* monoclinic Fr2Na3I2Cl3 (Cm, #8): PBEsol highest zone-centre vibration of the computed cell 213.6 cm⁻¹, energy of mixing from Fr2Na3I5 and Fr2Na3Cl5 in the C2/m structure 15.18 meV/atom
* monoclinic potassium cobalt bismuth oxide K3Co2BiO6 (C2/m, #12): r2SCAN (remark: not the ground state) highest zone-centre vibration of the computed cell 511.9 cm⁻¹, largest spin moment on one atom 2.681 μB